beta-AgVO3 (space group Cm) was studied in r²SCAN, where its position of the strongest Raman peak equals 894 cm⁻¹, its integrated intensity of the strongest Raman line as a percentage of the total equals 21, its scattering efficiency of the strongest Raman line equals 3700 ×10⁻⁹ per cm per sr, its Raman scattering efficiency integrated over the whole spectrum equals 18000 ×10⁻⁹ per cm per sr and its average high-frequency dielectric constant ε_∞ equals 6.15.
Experiment gives Y2O3 (Ia-3) an electronic permittivity of 3.7 (from n squared). bixbyite Y2O3 was studied in r²SCAN, where its position of the strongest Raman peak equals 375 cm⁻¹, its integrated intensity of the strongest Raman line as a percentage of the total equals 69, its scattering efficiency of the strongest Raman line equals 140 ×10⁻⁹ per cm per sr, its Raman scattering efficiency integrated over the whole spectrum equals 200 ×10⁻⁹ per cm per sr and its average high-frequency dielectric constant ε_∞ equals 3.75.
Within r²SCAN, Dy2Be2GeO7 (space group P-42_1m) is found to have a position of the strongest Raman peak of 857 cm⁻¹, an integrated intensity of the strongest Raman line as a percentage of the total of 32, a scattering efficiency of the strongest Raman line of 56 ×10⁻⁹ per cm per sr, a Raman scattering efficiency integrated over the whole spectrum of 180 ×10⁻⁹ per cm per sr and an average high-frequency dielectric constant ε_∞ of 3.55.
Within r²SCAN, the barium copper hafnium sulfide BaCu2HfS4 (space group I222) is found to have a position of the strongest Raman peak of 359 cm⁻¹, an integrated intensity of the strongest Raman line as a percentage of the total of 46, a scattering efficiency of the strongest Raman line of 1500 ×10⁻⁹ per cm per sr, a Raman scattering efficiency integrated over the whole spectrum of 3200 ×10⁻⁹ per cm per sr and an average high-frequency dielectric constant ε_∞ of 5.89.
Within r²SCAN, BaSr2F6 (space group I4/mmm) is found to have a position of the strongest Raman peak of 271 cm⁻¹, an integrated intensity of the strongest Raman line as a percentage of the total of 40, a scattering efficiency of the strongest Raman line of 8.6 ×10⁻⁹ per cm per sr, a Raman scattering efficiency integrated over the whole spectrum of 21 ×10⁻⁹ per cm per sr and an average high-frequency dielectric constant ε_∞ of 2.21.
ZnGaAlTe4 (space group I-4) was studied in r2SCAN+rVV10 and r2SCAN, where its position of the strongest Raman peak equals 107 cm⁻¹, its integrated intensity of the strongest Raman line as a percentage of the total equals 43, its scattering efficiency of the strongest Raman line equals 5700 ×10⁻⁹ per cm per sr, its Raman scattering efficiency integrated over the whole spectrum equals 13000 ×10⁻⁹ per cm per sr and its average high-frequency dielectric constant ε_∞ equals 8.27.
Within r2SCAN+rVV10 and r2SCAN, Sb2TeS2 (space group R3m) is found to have a position of the strongest Raman peak of 135 cm⁻¹, an integrated intensity of the strongest Raman line as a percentage of the total of 40, a scattering efficiency of the strongest Raman line of 160000 ×10⁻⁹ per cm per sr, a Raman scattering efficiency integrated over the whole spectrum of 390000 ×10⁻⁹ per cm per sr and an average high-frequency dielectric constant ε_∞ of 20.58.
the cadmium beryllium sulfide Cd4BeS5 (space group I-4) was studied in r²SCAN, where its position of the strongest Raman peak equals 318 cm⁻¹, its integrated intensity of the strongest Raman line as a percentage of the total equals 32, its scattering efficiency of the strongest Raman line equals 330 ×10⁻⁹ per cm per sr, its Raman scattering efficiency integrated over the whole spectrum equals 1000 ×10⁻⁹ per cm per sr and its average high-frequency dielectric constant ε_∞ equals 5.45.
half-Heusler ScPdSb (space group F-43m) was studied in r²SCAN, where its position of the strongest Raman peak equals 168 cm⁻¹, its integrated intensity of the strongest Raman line as a percentage of the total equals 78, its scattering efficiency of the strongest Raman line equals 9400 ×10⁻⁹ per cm per sr, its Raman scattering efficiency integrated over the whole spectrum equals 12000 ×10⁻⁹ per cm per sr and its average high-frequency dielectric constant ε_∞ equals 16.21.
Within r2SCAN+rVV10 and r2SCAN, the copper zinc aluminum telluride CuZn2AlTe4 (space group I-42m) is found to have a position of the strongest Raman peak of 138 cm⁻¹, an integrated intensity of the strongest Raman line as a percentage of the total of 60, a scattering efficiency of the strongest Raman line of 1600 ×10⁻⁹ per cm per sr, a Raman scattering efficiency integrated over the whole spectrum of 2700 ×10⁻⁹ per cm per sr and an average high-frequency dielectric constant ε_∞ of 8.21.
Within r²SCAN, the calcium oxide CaO2 (space group Pna2_1) is found to have a position of the strongest Raman peak of 888 cm⁻¹, an integrated intensity of the strongest Raman line as a percentage of the total of 32, a scattering efficiency of the strongest Raman line of 230 ×10⁻⁹ per cm per sr, a Raman scattering efficiency integrated over the whole spectrum of 710 ×10⁻⁹ per cm per sr and an average high-frequency dielectric constant ε_∞ of 3.21.
Within r2SCAN+rVV10 and r2SCAN, the silver tantalum selenide Ag3TaSe4 (space group P-43m) is found to have a position of the strongest Raman peak of 173 cm⁻¹, an integrated intensity of the strongest Raman line as a percentage of the total of 43, a scattering efficiency of the strongest Raman line of 1200 ×10⁻⁹ per cm per sr, a Raman scattering efficiency integrated over the whole spectrum of 2700 ×10⁻⁹ per cm per sr and an average high-frequency dielectric constant ε_∞ of 5.17.
C5H6BiCl4N (space group Cc) was studied in r2SCAN+rVV10 and r2SCAN, where its position of the strongest Raman peak equals 283 cm⁻¹, its integrated intensity of the strongest Raman line as a percentage of the total equals 16, its scattering efficiency of the strongest Raman line equals 290 ×10⁻⁹ per cm per sr, its Raman scattering efficiency integrated over the whole spectrum equals 1900 ×10⁻⁹ per cm per sr and its average high-frequency dielectric constant ε_∞ equals 3.22.
Within r²SCAN, Li2B3O4F3 (space group P2_12_12_1) is found to have a position of the strongest Raman peak of 768 cm⁻¹, an integrated intensity of the strongest Raman line as a percentage of the total of 13, a scattering efficiency of the strongest Raman line of 4.2 ×10⁻⁹ per cm per sr, a Raman scattering efficiency integrated over the whole spectrum of 33 ×10⁻⁹ per cm per sr and an average high-frequency dielectric constant ε_∞ of 2.02.
Within r2SCAN+rVV10 and r2SCAN, MgCdTe2 (space group P-4m2) is found to have a position of the strongest Raman peak of 126 cm⁻¹, an integrated intensity of the strongest Raman line as a percentage of the total of 89, a scattering efficiency of the strongest Raman line of 130 ×10⁻⁹ per cm per sr, a Raman scattering efficiency integrated over the whole spectrum of 150 ×10⁻⁹ per cm per sr and an average high-frequency dielectric constant ε_∞ of 6.05.
Within r²SCAN, ordered Sr0.5Ca0.5CrO4 (space group I-4m2) is found to have a position of the strongest Raman peak of 943 cm⁻¹, an integrated intensity of the strongest Raman line as a percentage of the total of 23, a scattering efficiency of the strongest Raman line of 190 ×10⁻⁹ per cm per sr, a Raman scattering efficiency integrated over the whole spectrum of 860 ×10⁻⁹ per cm per sr and an average high-frequency dielectric constant ε_∞ of 3.28.